First-principles data

formula & symmetry & method & average partial charge on barium by Bader partitioning [e] & average partial charge on lanthanum by Bader partitioning [e] & average partial charge on fluorine by Bader partitioning [e] \\
\hline
monoclinic BaLa2F8 & No. 12 & r2SCAN & 1.74 & 2.38 & -0.81 \\